Calculated properties

PBEsol gives VNbMo6 (P4/mmm, no. 123) a lowest optical phonon at the zone centre (negative if imaginary) of 152.7 cm⁻¹, a resistivity from phonons at 300 K (in the basal plane) of 5.795 μΩ cm, a resistivity from phonons at 300 K (along c) of 5.815 μΩ cm, an electron-phonon coupling constant λ of 0.305 and an electrons' mean free path at 300 K of 14.10 nm.